First-principles data

| formula | symmetry | system | method | remark | result | experimental value |
|---|---|---|---|---|---|---|
| ordered Ge0.125Si0.875 | I-42m, tetragonal | aluminum dopant on a silicon site (Al_Si) (site 2 of 3), 1 in every 28 substituted | AM05 | doubtful: it includes the strain energy of another functional's geometry | energy of substitution 1.0 eV | - |
| LaTiSi | P4/nmm, tetragonal | - | r2SCAN | - | a-axis lattice constant 4.161 Å; lattice parameter c 7.882 Å; density 5.230 g/cm3; mean distance to the closest neighbouring atom 2.820 Å; mean separation ⟨d⟩ between titanium and its 8 closest neighbors 2.801 Å | - |
| Cd4Al6O12S | I-43m, cubic | neutral oxygen vacancy defect (Vac_O), 46-atom simulation cell | GW (G0W0 from r2SCAN) | - | calculated widest band gap in the vicinity of the Fermi level 4.064 eV; calculated ε(lowest unoccupied) − ε(highest occupied) 4.064 eV | - |
| CaIrGa4 | Pmma, orthorhombic | mercury dopant on a gallium site (Hg_Ga) (next to 2 Ca, 8 Ga and 2 Ir), 1 in every 16 substituted | vdW-DF | - | electronic DOS in a window of about ±0.4 eV centered on the Fermi energy 0.302 states/eV per atom | - |
| LaYbH2O4 | Pm, monoclinic | - | PBEsol | - | mean atomic volume 11 Å^3/atom | - |
| Mg2GeSi2O8 (0 0 1) | C2/m, monoclinic | 7.6 Å thick | PBEsol | - | surface energy σ 1.5 J m⁻² | - |
| VS2 | P4_2/mnm, tetragonal | - | HSE06 | - | electronic DOS in a window of about ±0.4 eV centered on the Fermi energy 0.570 states/eV per atom | - |
| YNi4Sn6 | I-42m | - | r2SCAN | - | electronic DOS in a window of about ±0.4 eV centered on the Fermi energy 0.516 states/eV per atom | - |
| ordered PtTe0.875Se0.125 | R3m, rhombohedral | - | r2SCAN+D3(BJ) | - | mean atomic volume 22 Å^3/atom | - |
| Ti2MoFe | P4/mmm, tetragonal | - | PBEsol | - | elastic tensor component C13 134.2 GPa; elastic tensor component C33 305.4 GPa; elastic tensor component C44 64.15 GPa; Poisson's ratio from the Hill-averaged bulk and shear moduli 0.344; longitudinal sound velocity vl (polycrystalline) 6.220 km/s; transverse sound velocity vt of the polycrystalline aggregate 3.029 km/s | - |
| GaAlAsSb | P3m1, trigonal | bismuth dopant on an antimony site (Bi_Sb) (next to 4 Ga), 1 in every 9 substituted | HSE06 | doubtful | calculated widest band gap in the vicinity of the Fermi level 0.249 eV | - |
| MoCoNi2Si5 (0 1 0) | Imm2, orthorhombic | 7.6 Å thick | optPBE-vdW | - | electronic DOS in a window of about ±0.2 eV centered on the Fermi energy 0.498 states/eV per atom | - |
| SrRuO3 | R-3c, rhombohedral | - | BEEF-vdW | - | electronic DOS in a window of about ±0.4 eV centered on the Fermi energy 0.422 states/eV per atom; near-EF spin polarization -38.08 %; maximum site-projected spin moment 1.393 μ_B | SrRuO3 (perovskite, Pnma): ordered moment 1.4 μB (for Ru, neutron diffraction) |
| Y5Sc3Sb8 | R-3m, rhombohedral | neutral scandium antisite on the yttrium site (Sc_Y) (site 2 of 3), 32-atom supercell, elemental reference states | MS-PBEl | doubtful: it includes the strain energy of another functional's geometry | defect formation enthalpy ΔHf 0.4 eV | - |
| Ca3Pd4Bi2 | C2/m, monoclinic | - | r2SCAN | - | minimum distance between any two atoms 2.662 Å | - |
| CuAl2O4 spinel | - | - | TASK | - | electronic DOS in a window of about ±0.4 eV centered on the Fermi energy 0.430 states/eV per atom; near-EF spin polarization -98.05 %; maximum site-projected spin moment 0.676 μ_B | - |